[r2SCAN+rVV10] NaSrTbCl6 (P-31c): ⟨q_Bader⟩(Na) = 0.88 e, ⟨q_Bader⟩(Sr) = 1.66 e, ⟨q_Bader⟩(Tb) = 2.14 e, ⟨q_Bader⟩(Cl) = -0.78 e
[r²SCAN] Mn2Rh5AlB2 (P4/mbm): ⟨q_Bader⟩(Mn) = 0.98 e, ⟨q_Bader⟩(Rh) = -0.80 e, ⟨q_Bader⟩(Al) = 1.97 e, ⟨q_Bader⟩(B) = 0.04 e
[r²SCAN] CuAg4Au4 (I4/mmm): ⟨q_Bader⟩(Cu) = 0.35 e, ⟨q_Bader⟩(Ag) = 0.16 e, ⟨q_Bader⟩(Au) = -0.25 e
[r²SCAN] Ba2AgGe3 (Fmmm): ⟨q_Bader⟩(Ba) = 1.27 e, ⟨q_Bader⟩(Ag) = -0.44 e, ⟨q_Bader⟩(Ge) = -0.70 e
[r²SCAN] KNa2ThF8 (I-4m2): ⟨q_Bader⟩(K) = 0.89 e, ⟨q_Bader⟩(Na) = 0.92 e, ⟨q_Bader⟩(Th) = 3.01 e, ⟨q_Bader⟩(F) = -0.72 e
[r²SCAN] Ti2N (dititanium nitride) (P-3m1): ⟨q_Bader⟩(Ti) = 0.94 e, ⟨q_Bader⟩(N) = -1.87 e
[r2SCAN+rVV10] CsK2AgO2 (I4/mmm): ⟨q_Bader⟩(Cs) = 0.77 e, ⟨q_Bader⟩(K) = 0.79 e, ⟨q_Bader⟩(Ag) = 0.17 e, ⟨q_Bader⟩(O) = -1.26 e
[r2SCAN+rVV10] Cs3Ce2SnS6 (C2/m): ⟨q_Bader⟩(Cs) = 0.79 e, ⟨q_Bader⟩(Ce) = 1.95 e, ⟨q_Bader⟩(Sn) = 1.08 e, ⟨q_Bader⟩(S) = -1.22 e